Calculated properties

The band of the torsion of OH bonded to Si (one mode per cell) at the reacting site before the step Si-O-H* + HfCl4 → Si-O-HfCl3* + HCl (earlier: SiCl4 binds at O-H and loses Cl as HCl, then H2O replaces the grafted group's Cl with OH, releasing HCl (three times)) on α-cristobalite SiO2(101) slab bearing 4.9 single silanols (≡Si-OH) per square nanometer of surface (lateral cell size 1.6 nm²) was studied in r²SCAN+rVV10 (remark: such values missed their lab check in r2SCAN+rVV10; less sure, as it couples to atoms that were held), where its harmonic frequency equals 505 cm-1. A loss peak (mostly the bend of NH bonded to two Si) in the infrared difference spectrum (after less before, reacting groups only, field normal to the surface, 20 cm-1 line width) of the step O-H* + Hf(NMe2)4 → O-Hf(NMe2)3* + HNMe2 on (0001) surface of β-Si3N4 bearing 6.0 OH and 6.0 NH per square nanometer (lateral cell size 1.5 nm²) was studied in r²SCAN+rVV10 (remark: such values missed their lab check in r2SCAN+rVV10; the product may have lower forms), where its harmonic frequency equals 1195 cm-1. The band of the antisymmetric Ge-H stretch of GeH3 bonded to Si (2 modes per cell) at the reacting site after the step Ge2H6(g) → GeH3* + GeH3* (at two top atoms that face each other across a trough (bare Si and bare Si)) on Si(110) with adsorbed H covering the rest of the surface (lateral cell size 1.3 nm²) was studied in r²SCAN+rVV10 (remark: the product may have lower forms), where its intensity-weighted mean harmonic frequency equals 2169 cm-1, its Morse estimate of the anharmonic vibrational wave number equals 2092 cm-1 and its harmonic wavenumber ν̃ of the deuterated analogue (D instead of H) equals 1547 cm-1. The band of the bend of OH bonded to Hf (one mode per cell) at the reacting site before the step O-H* + MoF6 → O-MoF5* + HF on (-111) facet of monoclinic HfO2 hydroxylated to 2.3 terminal and 2.3 bridging OH sites per nm² (lateral cell size 1.3 nm²) was studied in GGA-PBEsol (remark: such values missed their lab check in r2SCAN+rVV10; other bonds also changed, which the equation doesn't show), where its harmonic frequency equals 686 cm-1.